First-principles data

Task: estimate the PBE0-D3(BJ) result for the gas-phase reaction GeH3(nPr) → GeH2 + C3H8 (remark: not checked against measurements).
Answer: ΔH(298 K) of reaction 140.1 kJ/mol and entropy of reaction, ΔS<sub>rxn</sub> (T = 298 K, P = 1 bar) 148 J/(mol K)

Q: What does PW6B95-D3(BJ)//ωB97X-D3(BJ) give for the insertion SiH<sub>2</sub>I<sub>2</sub>(g) + SiCl<sub>2</sub>(g) → SiHCl<sub>2</sub>SiHI<sub>2</sub>(g)?
A: The molar reaction enthalpy Δ<sub>r</sub>H at T = 298 K is -143.5 kJ/mol.

Task: estimate the r2SCAN-D4//ωB97X-D3(BJ) result for the gas-phase reaction MoOF4 + SiH(OSiH3)3 → MoH(OSi(OSiH3)3)F4 (second reactant: a molecular model of a hydride; surface modeled: silica) (remark: not checked against measurements).
Answer: molar reaction enthalpy Δ<sub>r</sub>H at T = 298 K -1.4 kJ/mol

Task: estimate the RPBE//PBE0-D3(BJ) result for the gas-phase reaction CH2CCHC(CH2)OH → CH2C(OH)CHCCH + H (remark: not checked against measurements).
Answer: enthalpy change for the reaction at 298 K 328.5 kJ/mol

Task: estimate the ωB97M-V//PBE0-D3(BJ) result for the gas-phase reaction Mo(MeCp)(CO)2(NO) + NH3 → Mo(NH2)(CO)2(NO) + MeCpH (remark: not checked against measurements).
Answer: ΔH(298 K) of reaction 212.6 kJ/mol, Gibbs free energy of reaction at 298 K and 1 bar 197 kJ/mol, Gibbs free energy of reaction at 500 K and 1 bar 185 kJ/mol and Gibbs free energy of reaction at 700 K and 1 bar 172 kJ/mol

Q: What does PBE0-D3(BJ) give for the gas-phase reaction TiH4 + H2S → TiH3(SH) + H2 (remark: not checked against measurements)?
A: The ΔH(298 K) of reaction is -141.0 kJ/mol and the entropy of reaction, ΔS<sub>rxn</sub> (T = 298 K, P = 1 bar) is -1 J/(mol K).

Q: What does CCSD(T)//PBE0-D3(BJ) give for the gas-phase reaction TaEtF4 → TaHF4 + C2H4 (remark: not checked against measurements)?
A: The ΔH(298 K) of reaction is 137.5 kJ/mol.

Q: What does PW6B95-D3(BJ)//ωB97X-D3(BJ) give for the gas-phase reaction of Ir(CH<sub>2</sub>CHCH<sub>2</sub>)(CO)<sub>3</sub> with HCl giving the oxidative-addition product IrH(CH<sub>2</sub>CHCH<sub>2</sub>)Cl(CO)<sub>3</sub> (remark: the same calculation in ωB97M-V missed its lab check on transition metals' reaction enthalpies; the path may end in a higher isomer of the product)?
A: The molar reaction enthalpy Δ<sub>r</sub>H at T = 298 K is -16.6 kJ/mol.

Task: estimate the r2SCAN-D4//PBE0-D3(BJ) result for the gas-phase reaction AlH2(iPr-amd) → AlH2(CH3) + CH3CH(CH3)NC(CH3)NCHCH3 (iPr-amd: N,N'-diisopropylacetamidinate) (remark: the same calculation in ωB97M-V missed its lab check).
Answer: enthalpy change for the reaction at 298 K 275.8 kJ/mol

Q: What does rev-vdW-DF2//PBE0-D3(BJ) give for the gas-phase reaction RhO2 → RhO + O (remark: not checked against measurements)?
A: The enthalpy change for the reaction at 298 K is 506.9 kJ/mol.

Q: What does CCSD(T)//ωB97X-D3(BJ) give for the gas-phase protolysis IrCl(CO)3 + HCOOH → Ir(HCOO)(CO)3 + HCl (remark: the same calculation in ωB97M-V missed its lab check on transition metals' reaction enthalpies)?
A: The molar reaction enthalpy Δ<sub>r</sub>H at T = 298 K is 40.7 kJ/mol.

Q: What does ωB97M(2)//PBE0-D3(BJ) give for the gas-phase reaction Hacac → CH3C(OH)CHCO + CH3 (Hacac: acetylacetone (enol))?
A: The enthalpy change for the reaction at 298 K is 377.1 kJ/mol.